Ca2Pd6Si (R-3m, #166), lead replacing silicon, 1 out of 4
functional: HSE
substitution energy: 2.61 eV

N4NbTa2V (Pmm2, #25), carbon replacing nitrogen (next to 1 Nb, 3 Ta and 2 V), 1 out of 16
functional: r²SCAN
substitution energy: 1.86 eV

Cl6NbRb2 (Fm-3m, #225), sulfur replacing chlorine, 1 out of 24
functional: r²SCAN
substitution energy: 0.59 eV

GePtSc (Pnma, #62), gold replacing platinum, 1 out of 8
functional: HSE
substitution energy: 1.41 eV

Sb2TaZr5 (C2/c, #15), arsenic replacing antimony, 1 out of 8
functional: BEEF-vdW
remark: doubtful: it includes the strain energy of another functional's geometry
substitution energy: -0.35 eV

Ca2Cu2Mg (P-3m1, #164), aluminum replacing magnesium, 1 out of 6
functional: GGA-PBEsol
substitution energy: -0.70 eV

C2PTa4Zn (P-6m2, #187), indium replacing zinc, 1 out of 4
functional: GGA-PBEsol
substitution energy: -0.16 eV

GeS4Sr2 (P2_1/m, #11), calcium replacing strontium (site 2 of 2), 1 out of 8
functional: HSE
remark: doubtful: it includes the strain energy of another functional's geometry
substitution energy: 0.50 eV

Al6C3N2 (R-3m, #166), indium replacing aluminum (next to 1 C and 3 N), 1 out of 18
functional: AM05
remark: doubtful: it includes the strain energy of another functional's geometry
substitution energy: 2.15 eV

Ga3In2P2Sb3 (Cm, #8), magnesium replacing indium (next to 2 P and 2 Sb), 1 out of 6
functional: r²SCAN
remark: doubtful
substitution energy: -0.32 eV

AuBr4K2 (P4/mmm, #123), rubidium replacing potassium, 1 out of 8
functional: GGA-PBEsol
substitution energy: -0.04 eV

Al2Mo3Ti3 (R32, #155), lead replacing molybdenum, 1 out of 12
functional: DFT-LDA
remark: doubtful: it includes the strain energy of another functional's geometry
substitution energy: 0.75 eV

Mg2S7Zn5 (R3m, #160), lithium replacing magnesium (site 2 of 2), 1 out of 6
functional: PET-OMAD-S+D3(BJ) (machine-learned potential)
substitution energy: 1.12 eV

Hf3N8TaZr4 (R-3m, #166), titanium replacing zirconium (site 1 of 2), 1 out of 8
functional: r²SCAN
substitution energy: 0.35 eV

Bi2O4Sr (C2/m, #12), barium replacing strontium, 1 out of 4
functional: HSE06+D3(BJ)
substitution energy: 0.22 eV

AlMg3Zn8 (R3m, #160), tin replacing aluminum, 1 out of 4
functional: HSE
remark: doubtful: it includes the strain energy of another functional's geometry
substitution energy: 0.07 eV